Simulation summary

PBEsol run on tetragonal AgGaS2 finished: formation energy = -0.52 eV per atom [observed: formation enthalpy -302.8 kJ/mol, or -0.7846 eV/atom (298 K, EMF)]
PET-OMat-S (machine-learned potential) run on V2PdAgS4 [No. 164] finished: formation energy = -0.70 eV per atom
r2SCAN run on ordered Mg0.25Hg0.75Te [No. 160] finished: formation energy = -0.41 eV per atom
PET-OMAD-S (machine-learned potential) run on BaMgBiH [No. 129] finished: formation energy = -0.66 eV per atom